## Sr2ZnPAs, (100) film, about 14 Å thick (on the ordered crystal's own axes)
r²SCAN results
valence band maximum below the vacuum level: 3.17 eV

## Zr4IrPt (101) surface (P4/mcc), 8.4 Å slab
SG4 results
E_vac − EF: 3.56 eV

## Ag4SiGeS6 (Cm)
HSE06 results
E_f: -0.38 eV atom⁻¹

## SrAu2Ga (P63/mmc)
PET-OMAD-S (machine-learned potential) results
lowest optical phonon frequency at Γ (imaginary shown as negative): 36.76 cm⁻¹